HSE06 hybrid DFT predicts that the (C_O + Mg_Hf) complex in monoclinic HfO2 (P2_1/c) (charge +1, spin 1/2, on the O site with 3 Hf at a mean 2.08 Å, about C1 symmetry, nucleus: O with 1 C at 1.41 Å, 2 Hf at 2.22 to 2.42 Å and 1 Mg at 2.34 Å, 1.41 Å from the atom with the most spin) has an isotropic part of the ¹⁷O hyperfine tensor of -21.6 MHz, an anisotropic ¹⁷O hyperfine coupling constant b (A∥ = a + 2b) of -21.1 MHz, a quadrupolar coupling constant χ of oxygen-17 of -7.82 MHz, an asymmetry of the EFG tensor of 0.35, a net spin within the atom's Voronoi cell of 0.117 electrons and an atomic s spin population ρ_s (PAW sphere) of 0.003 electrons.
r2SCAN on HSE06 geometries gives a Mo_Zr center in monoclinic ZrO2 (P2_1/c) (charge -1, spin 3/2, about C1 symmetry, nucleus: O with 2 Zr at 2.00 to 2.13 Å and 1 Mo at 2.03 Å, 2.03 Å from the atom with the most spin) (remark: in a test radical the isotropic part was over 25% off the all-electron value) an isotropic part of the ¹⁷O hyperfine tensor of -2.01 MHz and an anisotropic ¹⁷O hyperfine coupling constant b (A∥ = a + 2b) of 1.58 MHz.
PBEsol on HSE06 geometries predicts that the (Ga_Al + Y_Al) complex in α-Al2O3 (charge -1, spin 1/2, about C1 symmetry, nucleus: O with 2 Al at 1.74 to 1.83 Å, 1 Ga at 2.04 Å and 1 Y at 2.20 Å, 2.04 Å from the atom with the most spin) (remark: this charge is never the stable one) has an isotropic part of the ¹⁷O hyperfine tensor of -155 MHz, an anisotropic ¹⁷O hyperfine coupling constant b (A∥ = a + 2b) of -18.2 MHz, a quadrupolar coupling constant χ of oxygen-17 of 2.46 MHz and a net spin within the atom's Voronoi cell of 0.126 electrons.